DFT results

When an O atom (bonded to 1 In, 1 Ga and 1 Zn; 3.10 Å from the defect) at interstitial H (charge +1; as a hydroxyl; nearest metals In at 2.6 Å, In at 2.7 Å, Ga at 3.0 Å, Ga at 3.1 Å and Zn at 3.1 Å) in low-density a-InGaZnO4 (ρ = 5.24 g/cm³) is calculated with HSE06 on r2SCAN geometries (remark: such values missed their lab check; a learned potential made the glass), the quadrupole coupling C_Q of ¹⁷O is 6.40 MHz.